Formula  Space group  Case  Theory  Remark  Result
Mg2ZnO3  P-3m1  (10-12) surface  r2SCAN meta-GGA  -  E_surf 1.0 J m-2
GeH on GaSe  -  -  r²SCAN+rVV10 with HSE06 band edges  this method failed a lab check: barrier for holes  VBM of GaSe relative to GeH -1.22 eV
Fm-3m Pt(111) on P63/mmc Ti3AlC2(0001), fit 2  -  -  r²SCAN+rVV10  -  work of separation per unit area 6.19 J m-2; shortest nearest-neighbor distance across the interface 2.46 Å; Φ(Pt) − Φ(Ti3AlC2) 0.975 eV
hexagonal NdGa2(10-11)/hexagonal Ru(10-10) stack  -  -  r²SCAN+rVV10  -  work of separation per unit area 3.60 J m-2; shortest nearest-neighbor distance across the interface 2.52 Å; Φ(NdGa2) − Φ(Ru) -0.981 eV
P3221 SiO2(10-10) on R-3 MgPdF6(01-12)  -  -  r²SCAN+rVV10  -  shortest nearest-neighbor distance across the interface 1.67 Å
tetragonal AlInP2(100) [zincblende (110)]/orthorhombic Ca2SiO4(100) stack  -  -  r²SCAN+rVV10  -  work of separation per unit area 0.646 J m-2; shortest nearest-neighbor distance across the interface 1.81 Å; potential step due to the interface dipole 2.00 eV
orthorhombic K2PtS2(011)/hexagonal AlN(10-10) stack  -  -  r²SCAN+rVV10  -  work of separation per unit area 0.691 J m-2; shortest nearest-neighbor distance across the interface 2.55 Å; potential step due to the interface dipole -2.13 eV
cubic FeNi3(110) on a hexagonal Li3N(10-10) substrate  -  -  r²SCAN+rVV10 with HSE06 band edges  this method failed a lab check: a barrier's change between two metals on one substrate  n-type SBH 0.168 eV; p-type SBH 1.84 eV